Task: estimate the DFT-LDA result for trigonal LiInRuH6 in P312 (remark: doubtful: it includes the strain energy of another functional's geometry).
Answer: energy of formation -0.22 eV/atom

Q: What does r2SCAN meta-GGA give for VNb3 in Fm-3m (on the lattice of TiNb3)?
A: The mean distance to the nearest neighbour is 2.846 Å and the mean distance from the V site to its 8 nearest neighbours is 2.846 Å.

Q: What does DFT (PBEsol) give for LaCoAl6 in P4/mmm (remark: without LO-TO splitting)?
A: The top optical phonon is 426 cm-1.

Q: What does DFT (PBEsol) give for Sc6As2PSe3 in C2/m (+1.2% uniaxial strain along [100])?
A: The lowest optical phonon at the zone centre (negative if imaginary) is 90.96 cm⁻¹.

Q: What does HSEsol give for trigonal TiNb2MoN4 in P3m1?
A: The volume is 10.0 Å³/atom.

Task: estimate the SevenNet-0 (machine-learned potential) result for tetragonal LaMnGe in P4/nmm.
Answer: lowest optical phonon at the zone centre (negative if imaginary) 49.44 cm⁻¹

Task: estimate the SOGGA11 result for tetragonal CaTiIr in P4/nmm.
Answer: density of states within about 0.2 eV of the Fermi level 1.224 states/eV per atom

Measurements on Si (diamond, Fd-3m) find a highest zone-centre phonon of 519.5 cm⁻¹ (Raman).
Task: estimate the spline MEAM (force field) result for open-framework Si (Si24) (remark: without LO-TO splitting).
Answer: top optical phonon 613 cm-1